First-principles data

We ran r²SCAN on CoThC2 (Amm2) and found that its V/N is 13.1 Å^3/atom.
When SnNb4Hf2C2P3 (P-6m2) is calculated with r²SCAN, the V/N is 15.6 Å^3/atom.
We ran PBEsol on W4V4Ti3ScB8C4 (Amm2) and found that its V/N is 10.0 Å^3/atom.
When Na4Mg3CdZn4Al4S16 (I-4) is calculated with r²SCAN, the V/N is 22.0 Å^3/atom.
We ran r²SCAN on NH4NaLi2Lu2Be2ScF17 (R3) and found that its V/N is 10.6 Å^3/atom.
When Sc3B4O (R-3m) is calculated with r²SCAN, the V/N is 10.3 Å^3/atom.
When SnTi2PbBa4O12 (P4/mmm) is calculated with r²SCAN, the V/N is 13.8 Å^3/atom.
When YB2C4 (P3_121) is calculated with r²SCAN, the V/N is 11.0 Å^3/atom.
When chalcopyrite BeGeAs2 is calculated with r²SCAN, the V/N is 19.8 Å^3/atom.
We ran r²SCAN on ZrSi2N4 (R-3m) and found that its V/N is 11.3 Å^3/atom.
We ran r²SCAN on AlRh4Ti (I4/mmm) and found that its V/N is 13.8 Å^3/atom.
When Re4Ti3Zr (Im-3m) is calculated with PBEsol, the V/N is 15.4 Å^3/atom.
When MgIn2SnN4 (Pmn21) is calculated with r²SCAN, the V/N is 14.8 Å^3/atom.
We ran r²SCAN on Hf3P (I-4) and found that its V/N is 19.0 Å^3/atom.
We ran vdW-DF-cx on Mg2Sc2N (R-3m) and found that its V/N is 18.5 Å^3/atom.
When Ti4La3O12 (R-3c) is calculated with r²SCAN, the V/N is 12.4 Å^3/atom.
We ran r²SCAN on CrV3B2 (Amm2) and found that its V/N is 10.2 Å^3/atom.
When Be11Pt5Ti8 (Pmm2) is calculated with r²SCAN, the V/N is 12.5 Å^3/atom.
We ran r²SCAN on AuAgHf6 (P4/mmm) and found that its V/N is 20.8 Å^3/atom.
When Zr9O10 (Cm) is calculated with r²SCAN, the V/N is 12.5 Å^3/atom.
When TiSi (Cmcm) is calculated with r²SCAN, the V/N is 14.8 Å^3/atom.
We ran r²SCAN on Fe2Mn3B2 (I4_1/amd) and found that its V/N is 10.0 Å^3/atom.
We ran r²SCAN on Ni4Co2Fe3Mn3 (P4/mmm) and found that its V/N is 11.9 Å^3/atom.
When HoZrPt (P-62m) is calculated with r²SCAN, the V/N is 22.5 Å^3/atom.